Calculated properties

BiVO4 (C2), (100) surface, 12.6 Å film by DFT (PBEsol) => ionization energy 7.95 eV